With PET-OMAD-S (machine-learned potential), we obtain for Y4SiGeTe2 (No. 74) (Imma order with 46% unlike pairs) a formation energy from the elements of -1.2 eV atom⁻¹.
Calculations on Y2Pd5Si2 (yttrium palladium silicide) (No. 123) with vdW-DF3-opt1 yield a formation energy from the elements of -1.0 eV atom⁻¹.
With PET-OMat-S+D3(BJ) (machine-learned potential), we obtain for Sc4S2TeSeCl4 (No. 8) a formation energy from the elements of -2.0 eV atom⁻¹.
Calculations on Si4Ge3Sn (No. 35) with LAK (remark: doubtful: it includes the strain energy of another functional's geometry) yield a formation energy from the elements of 0.1 eV atom⁻¹.
Calculations on Hf2NbIn intermetallic (No. 63) with PBEsol yield a formation energy from the elements of -0.1 eV atom⁻¹.
Calculations on CeIrGe3 (cerium iridium germanide) (No. 107) with HSE06 yield a formation energy from the elements of -1.0 eV atom⁻¹.
With LDA, we obtain for Fe2Co3Ga intermetallic (No. 12) (remark: doubtful: it includes the strain energy of another functional's geometry) a formation energy from the elements of -0.1 eV atom⁻¹.
With WC, we obtain for Ti2MnIr2PdAl2 (No. 115) (remark: doubtful: it includes the strain energy of another functional's geometry) a formation energy from the elements of -0.8 eV atom⁻¹.
Calculations on YV2Ru3 intermetallic (No. 123) with MACE-MPA-0 (machine-learned potential) yield a formation energy from the elements of -0.3 eV atom⁻¹.
With OFR2, we obtain for Ge9C (No. 82) a formation energy from the elements of 0.2 eV atom⁻¹.
With N12, we obtain for Ta4ZrTe10 (tantalum zirconium telluride) (No. 160) (remark: doubtful: it includes the strain energy of another functional's geometry) a formation energy from the elements of -0.4 eV atom⁻¹.
With optPBE-vdW, we obtain for Ce2CuAuO2S2 (No. 11) (remark: doubtful: it includes the strain energy of another functional's geometry) a formation energy from the elements of -2.0 eV atom⁻¹.
With PBEsol, we obtain for Lu3Ta2N5O2 (No. 139) a formation energy from the elements of -1.8 eV atom⁻¹.
Calculations on ScNbO4 (scandium niobium oxide) (No. 115) with SCAN+rVV10 yield a formation energy from the elements of -3.4 eV atom⁻¹.
With LAK, we obtain for TaSn intermetallic (No. 216) a formation energy from the elements of 1.6 eV atom⁻¹.
Calculations on BaPd2AsSb (I4/mmm) with LAK (remark: doubtful: it includes the strain energy of another functional's geometry) yield a formation energy from the elements of -0.8 eV atom⁻¹.
Calculations on ScNiTiSi2 (scandium nickel titanium silicide) (No. 12) with vdW-DF2 (remark: doubtful: it includes the strain energy of another functional's geometry) yield a formation energy from the elements of -0.6 eV atom⁻¹.
Calculations on TmCd3 intermetallic (No. 221) with PBEsol yield a formation energy from the elements of -0.2 eV atom⁻¹.
With RPA@r²SCAN, we obtain for Li3WO3H3 (R3) (remark: doubtful: it includes the strain energy of another functional's geometry) a formation energy from the elements of -1.3 eV atom⁻¹.
Calculations on V11Fe (Immm) with HSE06 (remark: doubtful: it relaxed to a cell whose proportions differ from the given one's by over 8%) yield a formation energy from the elements of 0.0 eV atom⁻¹.
Calculations on LaZrAgN (lanthanum zirconium silver nitride) (No. 63) with SCAN (remark: doubtful: it includes the strain energy of another functional's geometry) yield a formation energy from the elements of -1.1 eV atom⁻¹.
With LDA, we obtain for In3Al5PAs7 (No. 6) (remark: doubtful: it includes the strain energy of another functional's geometry) a formation energy from the elements of -0.4 eV atom⁻¹.
Calculations on TaNbSi2 (tantalum niobium silicide) (No. 166) with r2SCAN yield a formation energy from the elements of -0.1 eV atom⁻¹.
Calculations on Ta6MoW4Rh intermetallic (No. 44) with PBEsol yield a formation energy from the elements of -0.2 eV atom⁻¹.